Simulation summary

[transition-state theory on rev-vdW-DF2//r²SCAN+rVV10] clean W(110), reaction Al(iBu)3 → Al(iBu)2* + iBu* (Al(iBu)3 = triisobutylaluminium) at a full inhibitor layer of aniline (bound by aniline → C6H6N* + ½ H2; 2.7 per nm²), 1.48 nm² cell, gas at 10 Pa (remark: not checked against measurements; an unconfirmed saddle; with estimated vibrations): log10 of the rate constant from the adsorbed state in s⁻¹ at 250 °C = -16.3